DFT results

harmonic transition-state theory on r²SCAN+rVV10//rev-vdW-DF2 predicts that the reaction H2O* → OH* + H* on Mo(321) precovered with 3.6 N(CH3)2 per nm² (1.11 nm² cell) (remark: the same calculation in rev-vdW-DF2 missed its lab check on clean surfaces' barriers; any barrier to entering the layer is left out) has a decadic logarithm of the reactive sticking coefficient at 300 °C in the absence of blocking by the layer of -0.1. r²SCAN+rVV10 gives the reaction MeOH → OMe* + H* (dissociative adsorption) on bare HfO2(-111) (monoclinic) (calculated in a cell of 1.31 square nanometers) a TS bond length of the new H-O bond of 1.26 angstrom, a TS bond length of the new O-Hf bond of 2.18 angstrom, a TS bond length of the scissile H-O bond of 1.20 angstrom and a lower bound on the imaginary frequency of the transition state of 703 cm^-1. rev-vdW-DF2 predicts that the dissociation of SiH2I* into SiH2* and I* on the Si-terminated HfSi(210) surface (lattice parameters b < c < a) (remark: this method missed its lab check) has a forward barrier E_a,fwd, referenced to the adsorbed reactant of 0.00 eV. RPBE predicts that substitutional Sn on Ni sites at the NiAl(110)/O-terminated α-quartz SiO2(0001) coincidence interface (1 solute per 1.74 nm², 15:8 surface unit cell match, twist angle 30°, SiO2 strain 2.9% and 0.8%) (remark: the same calculation in r2SCAN missed its lab check; an idealized interface, with no sites tried inside the SiO2; the partner has distorted; the conductor would break within itself first; the fracture surfaces are metastable; the bare oxygen-rich face may have a lower form) has a Δ(2γ_int) per solute atom in the Rice-Wang model, solute on the NiAl fracture surface (negative = embrittling) of -0.59 eV.